Calculated properties

2×1-reconstructed Si(100) with each dimer atom terminated by one H, reaction Si-H* + SiMe3(OEt) → Si-SiMe3* + EtOH (ligand exchange on a hydrogen-ended surface), 1.18 nm² slab cell by ωB97M-V//r2SCAN+rVV10 with a CCSD(T) cluster correction (remark: not checked against measurements) → adsorption energy before reaction (negative if bound) -0.47 eV, reaction energy (from the separated reactants to the separated products) 0.64 eV, reaction energy (from the separated reactants to the adsorbed products, before desorption) 0.25 eV, desorption energy of the gaseous product 0.39 eV
α-cristobalite SiO2(101) with 4.9 single silanols per nm², reaction O-H* + Si2H6 → O-SiH3* + SiH4 (first ligand exchange), 1.63 nm² cell by r2SCAN+rVV10 (remark: not checked against measurements) → adsorption energy before reaction (negative if bound) -0.34 eV, reaction energy (from the separated reactants to the separated products) -1.01 eV, reaction energy (from the separated reactants to the adsorbed products, before desorption) -1.24 eV, desorption energy of the gaseous product 0.23 eV